## Ti(CH3)Cp2 adsorbed on N/Ti-terminated TiN(100)
rev-vdW-DF2 results
longest C–C bond in the adsorbed species: 1.47 angstrom

## cuprite Cu2O, Zn–Zn complex (Zn(Cu)–Zn(Cu)), minimum-energy configuration at every charge state
HSEsol results
remark: not checked against measurements
algebraically smallest eigenvalue of P_ij, the elastic dipole tensor, in the 0 charge state (positive if the crystal expands): 2.5 eV
second-largest principal component of the elastic dipole tensor for charge state 0 (positive if the defect expands the lattice): 2.7 eV
highest principal component of the elastic dipole tensor, P_max (charge state 0, positive for expansion of the host): 5.5 eV

## Si3N4/GaN stack with interfaces on the polar GaN faces, Si atom (bonded to 3 N at 1.73 to 1.80 Å; 1.7 Å from the defect's centre; 4.5 Å into the amorphous Si3N4 from the interface at the Ga face (0001) of GaN) at an N vacancy (charge 0; spin moment 1 μB; 3.4 Å into the amorphous Si3N4 from the interface at the Ga face (0001) of GaN) in a stack
PBEsol ΔSCF on HSE06 geometries results
remark: atoms' shifts narrowly missed their lab check; one small model of the interface; the mean of any spin-split line; the frozen core made Si's shifts 12% too large in test molecules
Si 2p CLS vs. the same atom with the defect absent: -0.80 eV

## LiF (100), ligand transfer F* + HI → I* + HF, which hands I to a top Li atom (originally bonded to 5 F), 1.18 nm^2 surface supercell
rev-vdW-DF2//r2SCAN+rVV10 results
remark: not checked against measurements
adsorption energy of the reactant in the initial state, negative when bound: -0.21 eV

## SiO2/Si(001), added F atom (bonded to 1 Si at 1.58 Å; 3.0 Å into the amorphous SiO2 from the interface) at a regular Si-Si bond with added 2 F (charge 0; 1.1 Å into the amorphous SiO2 from the interface) in a stack
PBEsol ΔSCF on HSE06 geometries results
remark: atoms' shifts narrowly missed their lab check; one small model of the interface; atoms move off their sites
Si-VBM-referenced F 1s binding energy E_b with single-line calibration to experiment: 686.31 eV

## the reaction cyclo[C(CH3)N(CH3)SiHN(CH3)]* → SiHN(C(CH3)(NCH3))(CH3)* on Co(0001)
harmonic transition-state theory on rev-vdW-DF2 results
remark: this method missed its lab check on barriers; DFT didn't follow the whole path
lg(k_fwd/s⁻¹) at 200 °C: 10.5
lg(k_fwd/s⁻¹) at 300 °C: 10.9
lg(k_fwd/s⁻¹) at 400 °C: 11.2
log₁₀ of the backward rate constant k_b (s⁻¹) at 300 °C: 10.0

## beta-N4Si3, Bi-for-Si substitution, charge 0, spin 1/2, about Cs symmetry, nucleus: N with 2 Si at 1.67 to 1.69 Å and 1 Bi at 2.11 Å, with the most spin, mean of 2 alike
PBEsol on HSE06 geometries results
remark: this charge is never the stable one
a_iso(¹⁴N): 48.5 MHz
dipolar hyperfine coupling T of ¹⁴N (A∥ = A_iso + 2T): 10.8 MHz
¹⁴N quadrupole coupling constant e²qQ/h: -2.19 MHz
spin density integrated over the atom's Voronoi cell: 0.205 electrons

## BN in P63mc, wurtzite structure, in shear on (0001) along [2-1-10], other stresses relaxed
RPBE results
remark: not checked against measurements; the crystal gives way abruptly
engineering shear strain γ at the ideal shear strength: 28.9 %

## clean (010) surface of β-Ga2O3, surface O atom (bonded to 2 Ga, and to Mo of the adsorbate; 0.2 Å above the adsorbate-free surface's top heavy atom) beside reacted MoO2Cl2 (split into ClMoO2 (on Ga and O) and Cl (on Ga)), adsorbate coverage of 0.73 per nm²
r2SCAN+rVV10 results
remark: the surface is metastable, as it has a lower form; other products may be lower
distance from O to its nearest bonded Ga neighbour: 1.94 angstrom
longest O-Ga bond distance: 2.10 angstrom
distance from surface O to the bonded Mo atom of the adsorbate: 1.99 angstrom

## 4H-CSi, Cl–P complex (Cl(C)–P(Si)), 4H polytype, charge +2, on the C site with 4 Si at 1.89 Å and the Si site with 4 C at 1.89 to 1.90 Å, atom: Cl with 3 Si at 2.24 to 2.28 Å and 1 P at 2.74 Å, part of the defect
HSE06 ΔSCF on r2SCAN geometries results
remark: such values missed their lab check, which had only other elements
Cl 2p XPS chemical shift vs. Cl on the C site (q = +3): -0.91 eV

## step AlH(CH3)I* → AlHI* + CH3* on the θ phase of CuAl2, (101) facet, Al/Cu-terminated
harmonic transition-state theory on r2SCAN+rVV10//rev-vdW-DF2 results
remark: the same calculation in rev-vdW-DF2 missed its lab check on barriers
lg(k_fwd/s⁻¹) at 200 °C: 5.8
lg(k_fwd/s⁻¹) at 300 °C: 6.9
lg(k_fwd/s⁻¹) at 400 °C: 7.7
300 °C reverse rate constant per site at unit coverages, log10(k/s⁻¹): 8.8
base-10 logarithm of the reactive sticking coefficient at 300 °C: 0.0

## reaction Mo(cyclo[CCHCHCHCH])(Cp)* → Mo(Cp)* + cyclo[CCHCHCHCH]* on Si-terminated Mo5Si3(110)
r2SCAN+rVV10//rev-vdW-DF2 results
remark: the same calculation in rev-vdW-DF2 missed its lab check
activation energy from the adsorbed reactant: 0.98 eV

## lattice diffusion of Pb in Rh
r2SCAN meta-GGA results
remark: this method missed its lab check
migration barrier of the Pb_Rh–V_Rh complex: 1.94 eV

## wurtzite AlN in P63mc, Ir on Al's site, charge -1, 3 unpaired electrons, no free-carrier scattering, 1e20 defects/cm³, averaged over directions
PBEsol (partly with r2SCAN force constants) + T-matrix and Boltzmann transport results
remark: the same calculation in r2SCAN missed its lab check on dopants that give free carriers; the defect's scattering is probably a little low; leaves out scattering by the defect's spin or reorientation
lattice contribution to the thermal conductivity at 200 K: 121 W/m-K
lattice contribution to the thermal conductivity at 400 K: 86.2 W/m-K
lattice contribution to the thermal conductivity at 600 K: 65.3 W/m-K

## surface reaction Ni(CH2CHCH2)2_ads → Ni(CH2CHCH2)(CH2CHCH)_ads + H_ads on NiSi(010) terminated by both Ni and Si atoms (axis convention b < a < c)
RPBE//rev-vdW-DF2 results
remark: this method puts whole depositions too far uphill
Δ_rE for separately adsorbed species: -0.04 eV

## indium gallium oxide (amorphous, 3 In per 1 Ga), O atom (bonded to 2 In and 1 Ga; 2.52 Å from the defect) at interstitial H (charge -1; as a hydroxyl; nearest metals Ga at 2.3 Å, In at 2.4 Å, Ga at 2.6 Å, In at 2.6 Å and In at 3.4 Å)
r2SCAN meta-GGA results
remark: not checked against measurements; a learned potential made the glass; it may ionize in a larger cell; metals trap two of the electrons, and in HSE06 such forms are almost never as stable as charge +1; without the cell's charged background, about 0.2 eV higher per unit of positive charge; with the core hole its sign may differ
initial-state contribution to the O 1s binding energy shift from the average over O atoms in the defect-free film: -0.17 eV
initial-state ΔBE(O 1s) vs. the same atom without the defect: 0.26 eV

## gallium zinc oxide (amorphous, 1 Ga per 1 Zn), O atom (of a hydroxyl; neighbours Ga at 1.85 Å (which has 4 O), Zn at 1.97 Å (4 O); H at 0.984 Å; 0.98 Å from the defect) at interstitial H (charge +1; as a hydroxyl; nearest metals Ga at 2.4 Å, Zn at 2.5 Å, Ga at 2.6 Å, Zn at 3.1 Å and Zn at 3.1 Å)
r2SCAN with a full core hole results
remark: such values missed their lab check; a learned potential made the glass; includes a lasting rearrangement of the glass
O K-edge absorption onset shift relative to the same atom without the defect: 1.14 eV
change in oxygen K-edge X-ray absorption centroid energy from that of the same atom without the defect: 0.94 eV

## vacant O site near the boundary between Al2SiO5 and GaN(0001), Ga-face (0001) GaN/amorphous Al2SiO5 interface 1, 0.8 Å on the a-Al2SiO5 side, bonded to 2 Al + 1 Ga
HSE06 hybrid DFT results
remark: one site in one model; shallow levels aren't counted; a lower structure may be missing
equilibrium trap charge state with the Fermi level at E_v of GaN: 2 e
stable charge state for the Fermi level at the GaN conduction band minimum: 0.00 e

## bare zinc-blende ZnS(110), N atom (bonded to 2 C, and to Zn of the surface) of intact adsorbed pyridine, adsorbate coverage of 0.82 per nm²
r2SCAN ΔSCF on r2SCAN+rVV10 geometries results
remark: not checked against measurements
initial-state part of the N 1s shift (relative to N bonded to 2 C in gaseous pyridine): 2.39 eV

## V_O–H complex near the a-HfO2/a-Al2O3 interface, depth in a-HfO2 = 0.9 Å, relative to interface 1
HISS results
remark: one site in one model; the defect moves or rebonds away from this site; a lower structure may be missing; the passivant doesn't stay bonded at the defect; includes a wider rearrangement of the stack; not checked against measurements
dissociation energy for release of a free H atom, defect charge q = +2 in both initial and final states: 0.29 eV
E_b(H) at E_F = E_V of a-HfO2 (vs. free H atom, E_b > 0 means bound): 5.89 eV
detachment energy of hydrogen as a free atom when the Fermi level lies at midgap of amorphous HfO2: 2.71 eV

## interstitial H at the Σ9 (221)[1-10] symmetric tilt grain boundary in diamond-cubic Si, most stable interstitial site, charge 0, one solute atom per 1.33 nm²
r2SCAN meta-GGA results
remark: not checked against measurements
energy change on moving the solute from an interstitial site in bulk Si to the segregation site: -0.23 eV

## O vacancy near the HfO2/SiO2/Si0.75Ge0.25(001) interface (Si0.75Ge0.25 strained to Si), 0.3 Å into the Si0.75Ge0.25 from interface 1, the upper (001) face of Si0.75Ge0.25 against SiO2, total charge 0, reaction: Si-Si + H2 → Si-H + H-Si
HSE06 hybrid DFT results
remark: one path at one site in one model; not checked against measurements
energy of the initial state with respect to the neutral site plus free H2: -0.20 eV
transition-state energy relative to the isolated neutral site and gas-phase H2: 2.21 eV
final-state energy, E_FS, with the bare neutral site and H2 in the gas phase as the energy zero: 0.55 eV

## initially bare W(110), then modified (added H: 28.3 per nm²), recoil ejection of WH from the surface, kick along the outward normal to the group WH as a whole, which has 10 W-W and 4 W-H bonds to the surface and whose W lies 1.73 Å below the highest atom, 0.85 nm² cell at 0 K
RPBE on r2SCAN geometries results
remark: the same calculation in r2SCAN missed its lab check on differences between elements' cohesive energies
energy to remove a neutral WH fragment to infinity without any relaxation: 9.21 eV

## monoclinic HfO2 in P2_1/c, Sc–Cu complex (Sc(Hf)–Cu(i)), total spin moment of 0 μB in the 0 charge state and 1 μB in the -1 charge state, with a metastable structure in the 0 charge state
HSE06 hybrid DFT results
remark: one charge is never the lowest (negative U); such energies were too low in their lab check
vertical optical transition energy for electron ionization at q = -1: 1.81 eV

## non-polar orthorhombic (Pbcn) HfO2 with N on 3.12% of the anion sites and F on 3.12% of the anion sites, Hf32O60N2F2 periodic cell, no epitaxial constraint, relaxed lattice
r2SCAN meta-GGA results
remark: not checked against measurements
minimum pseudocubic lattice parameter: 4.919 angstrom
intermediate edge length of the pseudocubic cell: 5.229 angstrom
longest edge of the pseudocubic cell: 5.733 angstrom

## rutile GeO2, Mn at an interstitial site
HSE06 hybrid DFT results
remark: a lower state may be missing; this method missed its lab check on levels
zero-phonon transition energy for hole capture by the q = +2 defect: 2.29 eV
Franck-Condon shift d_FC for capture of a hole by a center of charge +2: 1.37 eV
average phonon energy ⟨ħω⟩ for hole trapping at a defect of charge +2: 80 meV
lower limit on the Huang–Rhys factor for hole capture by a center of charge +2: 17.3
crossing-point barrier for nonradiative multiphonon hole capture by the center in charge state +2: 0.15 eV
free-to-bound emission peak (radiative hole capture, initial q = +2): 0.92 eV

## V_O–N complex near the a-HfO2/a-SiO2 interface, depth in a-HfO2 = 5.5 Å, relative to interface 1
HISS results
remark: one site in one model; the defect moves or rebonds away from this site; includes a wider rearrangement of the stack; an unsure charge correction; the same calculation in HSE06 missed its lab check
ε(+4/0) − E_VBM, a-HfO2: 2.70 eV

## bare anatase TiO2(001), recoil ejection of O from the surface, 1.28 nm² slab at 0 K, O launched along the outward normal from 0.01 Å below the top atom, 2 bonds to substrate Ti
r2SCAN meta-GGA results
mean O-Ti bond length between it and the substrate before the kick: 1.96 angstrom
q(O) of the kicked atom (Bader partitioning, before recoil): -1.08 e
mean Bader charge ⟨q_Ti⟩ of its bonding partners before the recoil: 2.22 e

## the aqueous cleavage of the Si-N bond of Si(OH)3-NHSi(OH)3 (a cluster model of silicon nitride) by H2PO4⁻, 3 further explicit waters, etchant at 1 mol/L, associative path
ωB97M-V/C-PCM//B3LYP-D4 results
remark: this method missed its lab check; ωB97M-V's Si-N barriers are far below those from measured etch rates
Gibbs free energy barrier at 25 °C (largest rise from the reactants or any preceding minimum): 65.9 kJ mol⁻¹
log10 of the per-bond transition state theory rate in s⁻¹ at 25 °C in 1 M etchant: 1.2

## indium gallium oxide (amorphous, 1 In per 5 Ga), O atom (bonded to 3 Ga; 3.04 Å from the defect) at an O vacancy (charge +2; the missing O was bonded to 4 Ga; nearest metals Ga at 2.1 Å, Ga at 2.3 Å, Ga at 2.4 Å, Ga at 2.7 Å and Ga at 3.1 Å)
r2SCAN meta-GGA results
remark: not checked against measurements; a learned potential made the glass; includes a lasting rearrangement of the glass; without the cell's charged background, about 0.2 eV higher per unit of positive charge; with the core hole its sign may differ
initial-state contribution to the O 1s binding energy shift from the average over O atoms in the defect-free film: -0.13 eV
initial-state ΔBE(O 1s) vs. the same atom without the defect: -0.29 eV

## SiH3CH3_ad on the CoSi(100) facet terminated by both Co and Si and already bearing CH3 at a surface density of 6.8 nm⁻², cell cross-section 1.17 nm^2
RPBE//rev-vdW-DF2 results
remark: the same calculation in rev-vdW-DF2 missed its lab check on clean surfaces; it may split as it lands
change in adsorption energy relative to the clean surface (positive = weaker binding): 1.19 eV

## one Se atom on free-standing monolayer 1H-WSe2 with two Se vacancies, one in each face and as close as they can be
r2SCAN+rVV10 results
remark: r2SCAN+rVV10 missed the one such barrier measured; bonds of the sheet break open; changing places with one of the sheet's atoms may be far easier
relative energy ΔE at the permeation TS (vs. free atom): -2.40 eV
energy relative to an adatom on the pristine sheet, at the transition state for passing through: -1.14 eV